DFT results

formula, symmetry, system, method, remark, result
"SiO2(101) (α-cristobalite, 4.9 F/nm²)", -, "etch step (*O)3SiF + HF(g) → (*O)2SiF2 + *OH (HF breaking the Si-O back bond), simulation box with 1.63 nm² in-plane area", transition-state theory on r2SCAN+rVV10, this method missed its lab check on barriers, decadic logarithm of the barrier-crossing frequency per vacant site in s⁻¹ from the gas at 1 Torr and 25 °C -12.4; decadic logarithm of the barrier-crossing frequency per vacant site in s⁻¹ from the gas at 1 Torr and 250 °C -6.0; decadic logarithm of the barrier-crossing frequency per vacant site in s⁻¹ from the gas at 1 Torr and 600 °C -2.5; log10 of the rate constant in s⁻¹ for reaction from the adsorbed state at 25 °C -6.8; log10 of the rate constant in s⁻¹ for reaction from the adsorbed state at 250 °C 1.1
"4H-SiC(0001), with one H on each top Si atom", -, "reaction RuO4 → RuO3(H)* + O(H)* (in which its Ru-O bond parts, with what it took from the surface in brackets), 0.98 nm² cell", r2SCAN+rVV10, not checked against measurements; a structure isn't fully relaxed; on the hexagonally stacked one of this polytype's two terraces, "ΔE, separated reactants → adsorbed products -4.87 eV"
hydroxylated monoclinic HfO2(-111) with 2.3 terminal and 2.3 bridging OH/nm², -, "reaction O-H* + Ti(OiPr)4 → O-Ti(OiPr)3* + iPrOH (first ligand exchange), slab model with a 1.31 nm² lateral cell", RPBE//r2SCAN+rVV10, not checked against measurements; includes a rearrangement after desorption, energy of desorption of the gaseous product -1.58 eV
"net reaction Ir(CH2CHCH2)3 + 51/2 O3 → Ir + 9 CO2 + 51/2 O2 + 15/2 H2O (solid Ir, all other species gaseous)", -, -, CCSD(T) with measured sublimation enthalpies, -, reaction enthalpy at 298 K -96.09 eV
NaCl-type MgO with 6 Be substituted for Mg per 16 formula units, -, "one SQS realization, zero-stress geometry, s.g. P1, a ≤ b ≤ c in pseudocubic notation", DFT-LDA, the same calculation in PBEsol on the r2SCAN+rVV10 structure missed its lab check; the rock-salt cell is probably only metastable; the rock-salt cell is far from its ideal form, optical dielectric constant along the a axis 3.11; ε∞ along b 3.09; high-frequency dielectric constant along c 3.10
GaN in the NaCl (B1) structure containing 4.17% magnesium and 2.08% niobium on the metal sites, -, "zero stress, one Ga45Mg2NbN48 special quasirandom structure (SQS)", GGA-PBEsol, not checked against measurements, cell parameter a 4.232 Å
an isolated pair of neutral Xe and W atoms, -, "lowest electronic state found, spin-unrestricted", scalar-relativistic CCSD(T), unlike r2SCAN's, number of spin-up minus spin-down electrons with the atoms 0.6 Å apart 2; number of spin-up minus spin-down electrons with the atoms 1.3 Å apart 0.00; number of spin-up minus spin-down electrons with the atoms 2.4 Å apart 4
adlayer of Cp on Si-terminated hexagonal MoSi2(10-11), -, slab area 1.78 × 10⁻¹⁴ cm² per cell, rev-vdW-DF2, not checked against measurements; the surface itself rearranges, "E_form per adsorbate (mean, 2.2 nm⁻², reference states CH4(g), H2(g)) 5.48 eV; E_form per adsorbate (mean, 2.8 nm⁻², reference states CH4(g), H2(g)) 5.56 eV; E_form per adsorbate (mean, 3.4 nm⁻², reference states CH4(g), H2(g)) 5.58 eV; E_form per adsorbate (mean, 3.9 nm⁻², reference states CH4(g), H2(g)) 5.66 eV; E_form per adsorbate (mean, 4.5 nm⁻², reference states CH4(g), H2(g)) 5.75 eV; E_form per adsorbate (mean, 5.6 nm⁻², reference states CH4(g), H2(g)) 6.22 eV"
reaction Al(CH3)3F* + RhF5* → Al(CH3)2F* + Rh(CH3)F5* on the Al/Rh-terminated RhAl(110) surface, -, -, harmonic transition-state theory on r2SCAN+rVV10//rev-vdW-DF2, "the same calculation in rev-vdW-DF2 missed its lab check on barriers; only an estimate, as no saddle converged; further bonds break past the saddle", "log10(kf/s⁻¹) at 200 °C, per site at unit coverages -3.9; log10(kf/s⁻¹) at 300 °C, per site at unit coverages -1.0; log10(kf/s⁻¹) at 400 °C, per site at unit coverages 1.1; base-10 logarithm of the per-site reverse rate constant in s⁻¹ at 300 °C and unit coverages 5.6"
amorphous Ta2O5 with 4.7 OH per nm², -, "reaction O-H* + MoO2Cl2 → O-MoO2Cl* + HCl at a full inhibitor layer of (dimethylamino)trimethylsilane (bound by SiMe3(NMe2) + H* → SiC3H9* + C2H7N; 3.9 per nm²), less one molecule per cell,, 1.27 nm² cell, gas at 10 Pa", transition-state theory on rev-vdW-DF2//r2SCAN+rVV10, not checked against measurements; one patch of a glass that a learned potential made; the slab has a lower form; with estimated vibrations, "common logarithm of the net per-site reaction rate in s⁻¹ at 250 °C, competition from other reactions ignored -2.5; common logarithm of the net per-site reaction rate in s⁻¹ at 400 °C, competition from other reactions ignored -2.1; common logarithm of the net per-site reaction rate in s⁻¹ at 550 °C, competition from other reactions ignored -1.7"
SiMe4 adsorbed on amorphous Si3N4 with 4.3 NH2 and 4.3 NH per nm², -, molecularly adsorbed at 0.86 per nm², rev-vdW-DF2//r2SCAN+rVV10, "not checked against measurements; one small patch, and a learned potential made the glass; the surface is metastable, as it has a lower form", binding energy to the surface (negative if bound) -0.41 eV
isolated neutral O–Pt diatomic system, -, lowest-energy spin-unrestricted solution found, scalar-relativistic r2SCAN, -, spin-squared expectation value ⟨S²⟩ at 1.1 Å 2.01; spin-squared expectation value ⟨S²⟩ at 1.2 Å 2.02; spin-squared expectation value ⟨S²⟩ at 1.3 Å 2.02; spin-squared expectation value ⟨S²⟩ at 1.4 Å 2.03; spin-squared expectation value ⟨S²⟩ at 1.5 Å 2.03
clean amorphous InGaZnO4, -, "surface O atom (bonded to Ga and In, and to Cl of the adsorbate; 0.1 Å above the adsorbate-free surface's top heavy atom) beside reacted ClF3 (split into ClF2 (on In and O) and F (on Zn)), adsorbed at a surface density of 0.86 × 10¹⁴ per cm²", PBEsol ΔSCF on r2SCAN+rVV10 geometries, "its lab check passed, but had no case like this; one small patch, and a learned potential made the glass; other products may be lower; less sure, as electrons probably drifted into a level that the hole pulls down", "O 1s core ionization energy (relative to the vacuum level of the surface with no adsorbate, calibrated using one experimental peak) 539.63 eV; O 1s binding energy shift relative to the substrate peak 3.54 eV"
rutile GeO2, P42/mnm, "yttrium-for-germanium substitution (Y_Ge), defects of charge -1 at 1×10²⁰ cm⁻³, no scattering by free electrons or holes, mean over crystal directions", HSE06 (partly with r2SCAN force constants) + T-matrix and Boltzmann transport, the same calculation in r2SCAN missed its lab check on dopants that give free carriers; the defect's scattering is probably a little low, lattice thermal conductivity κL at room temperature including only the force-constant perturbation of the defect 40.1 W/(m K)
aqueous cleavage of the Si-Si bond of SiH2-SiH2 in the ring SiH2(SiH2)4 (a cluster model of amorphous silicon) by F⁻, -, "3 extra explicit H2O, [etchant] = 1 M, associative pathway", LC-ωPBE-D3(BJ)/SMD//B3LYP-D4, this method missed its lab check, "Gibbs free energy of association of the separated reactants into the reactant complex at 25 °C 20.6 kJ mol⁻¹; activation free energy from the separated reactants to the first transition state (Si–F bond formation) at 25 °C 65.5 kJ mol⁻¹; free energy of intermediate 1 (adduct) at 25 °C with respect to the separated reactants 58.2 kJ mol⁻¹; ΔG(separated reactants → Int2) at 25 °C, with the bond cleaved and a new substituent on the central atom 96.4 kJ mol⁻¹; Gibbs free energy of intermediate 3 (bond cleaved, new group on the central atom) relative to the separated reactants at 25 °C 92.7 kJ mol⁻¹; Gibbs free energy of the fourth transition state (H transfer) relative to the separated reactants at 25 °C 99.0 kJ mol⁻¹"
the gas-phase dissociative electron attachment e⁻ + GaMe2(SiCl3) → GaMe(SiCl3)⁻ + CH3, -, -, PBE0-D3(BJ)//ωB97X-D3(BJ), not checked against measurements, 0 K thermochemical threshold energy 0.86 eV